Calculated properties

vdW-DF3-opt2 predicts that the point defect Al_Ga (site 3 of 5) in In3Ga5TeSe7 [P3m1, #156] (substitution level 1/15) (remark: doubtful: it includes the strain energy of another functional's geometry) has a substitution energy of -0.41 eV.